[r²SCAN] Sr5Cu2Ga in I4/mcm: Ga NQCC (absolute value) = 2.03 MHz, position of the highest-frequency peak in the gallium NQR spectrum = 1.01 MHz
[r²SCAN+rVV10] non-crystalline Sb30Se70: average Born effective charge of Sb = 2.96 e, average Born effective charge of Se = -1.27 e
[HSE06 + spin-orbit coupling] beta-sodium disulphide, mobile electrons: thermopower at 600 K for a doping level of 1e+21 cm⁻³ = -46 uV/K
[r²SCAN] BaAg2F8 in I-4: per-axis rms displacement of Ag atoms from equilibrium at 0 K = 0.045 Å, per-axis rms displacement of Ba atoms from equilibrium at 0 K = 0.043 Å, per-axis rms displacement of F atoms from equilibrium at 0 K = 0.076 Å
[r²SCAN+rVV10] OsCl2F2 in Cmmm, 189Os Mössbauer spectrum: electric quadrupole interaction parameter eQV_zz for osmium = 3.79 mm/s, electric field gradient V_zz at Os = 5.32 ×10²¹ V/m², electric field gradient asymmetry η at the osmium nucleus = 0.74
[r²SCAN + spin-orbit coupling] PbFe2(AsO4)2(OH)2 in C2/m: orbital moment per Fe atom for M ∥ [0.47 0 1] = 0.017 μB, orbital moment per Fe atom for M ∥ [1 0 −0.23] = 0.015 μB
[HSE06 + spin-orbit coupling] HgGa4As4Se in R3m, mobile electrons: maximum S²σ/τ at 600 K = 3.2 ×10¹⁰ W/(m K² s)
[HSE06 with a spin-orbit shift] Bi2Te2S/SnS2 heterobilayer: calculated bandgap of the bottom layer = 2.457 eV, calculated bandgap of the top layer = 0.576 eV
[r²SCAN+U with HSE06's shift] amorphous Si79La11Al10 oxynitride with 55% N (remark: a learned potential made the glass): calculated band gap energy by the Tauc method = 4.811 eV, n at 633 nm = 1.886
[r²SCAN] a-W56B26Mg18 (remark: a learned potential made the glass; the density missed its lab check): mean coordination by solid-angle shells = 11.673, mean bond length by solid-angle shells = 2.716 Å
[r²SCAN + spin-orbit coupling] V4Ge2CN in P-3m1: magnetocrystalline anisotropy constant = -0.041 MJ/m³, MAE = -0.012 meV per magnetic atom
[r²SCAN+rVV10] Ca3PN (110) [Pm-3m] grown on Pb2ZrTiO6 (100) [I4mm] [perovskite (110)]: work of separation W_sep = 1.14 J/m², interface dipole Δ = -0.70 eV